When a freestanding anatase (I41/amd) TiO2 (101) slab with 6 cation layers (2×1 cell, bare, doped with 1 Zr for Ti per 39 Å² cell, dopants in the second cation layer) is calculated with r2SCAN+rVV10 (remark: this method missed its lab check), the segregation energy from the film's middle (negative if favorable) is -0.052 eV per Zr.